Calculated properties

When the reaction O-H* + Ru(EtCp)2 → O-Ru(EtCp)* + EtCpH (Ru(EtCp)2 = bis(ethylcyclopentadienyl)ruthenium) at a full inhibitor layer of 1,3-dimethylimidazol-2-ylidene (bound by IMe + H* → C5H9N2*; 0.7 per nm²) on methylated amorphous SiO2 (a model of SiOCH), with 2.8 Si-CH3 and 1.4 OH per nm² (1.45 nm² cell) is calculated with r2SCAN+rVV10 (remark: one patch of a glass that a learned potential made; the slab may have a lower form), the Bader charge of the reacting O atom at the transition state is -1.44 e, the Bader charge of the reacting H atom at the transition state is 0.42 e, the Bader charge of the reacting Ru atom at the transition state is 0.79 e and the Bader charge of the reacting C atom at the transition state is -0.18 e.